## bare Ru(0001) slab, surface Ru atom (bonded to 9 Ru, and to N of the adsorbate; 0.4 Å above the adsorbate-free surface's top heavy atom) beside reacted NF3 (split into N (on Ru) and 3 × F (on Ru)), adsorbed at an areal density of 0.99/nm²
r2SCAN+rVV10 results
remark: other products may be lower
length of the shortest ruthenium–ruthenium bond: 2.72 angstrom
longest Ru-Ru bond distance: 2.96 angstrom
substrate–adsorbate bond distance d(Ru–N): 1.62 angstrom